[DFT (r2SCAN)] Ti6Sn2Sb (space group P-62m): theoretical Eg^SOC = 0.00 eV
[DFT (r2SCAN)] LaPt2Ge2 (space group P2_1/m, #11): 4s orbital population per Ge atom (occupied states) = 1.4, mean energy of the filled germanium 4s states measured from the Fermi level = -9.18 eV, 4p orbital population per Ge atom (occupied states) = 2.8, mean energy of the filled germanium 4p states measured from the Fermi level = -3.77 eV
[DFT (r2SCAN)] SrCaPdAg (space group Amm2): interband contribution to ε2 at 3 eV = 5.2, interband contribution to ε2 at 5 eV = 2.7
[DFT (r2SCAN)] CoPt5Zn4 (space group P4/mmm, #123): σ_abs/V for a small spherical nanoparticle in water at λ = 400–700 nm = 18 μm²/μm³, σ_abs/V for a small spherical nanoparticle in water at λ = 700–1350 nm = 4.8 μm²/μm³
[DFT (r2SCAN)] Mg6TiO8 (space group Fm-3m, #225): Vzz at the Mg nucleus = 0.38 ×10²¹ V/m², EFG asymmetry (Mg) = 0.20, magnitude of e²qQ/h at the Mg site = 1.84 MHz, maximum magnesium nuclear quadrupole resonance (NQR) frequency = 0.547 MHz, Vzz at the Ti nucleus = 0.00 ×10²¹ V/m²
[DFT (r2SCAN)] Ta3Ru2 (space group P4/mmm, #123): nearest-neighbour Ta–Ru distance = 2.73 Å, NN Ta–Ta separation = 2.80 Å
[r²SCAN+rVV10] La4SiAs2S (space group P2/m, #10): DOS at EF = 0.13 per eV per atom
[DFT (r2SCAN)] CaNi2P4 (space group Fddd, #70): theoretical electronic band gap = 0.0 eV